Computed values

| Crystal | Space group | Case | Theory | Remark | DFT-RPBE energy of side-by-side H₂ dissociation products [eV] |
|---|---|---|---|---|---|
| SrCd | Pm-3m, #221 | (110) face | RPBE | on (110), next to Cd and Sr | -0.32 |
| BaCo₂P₂ | I4/mmm, #139 | (112) face | RPBE | on (112), next to Ba, Co and P | -0.14 |
| ScIn2 | Cmmm | (131) surface | RPBE | on (131), next to In and Sc | -0.32 |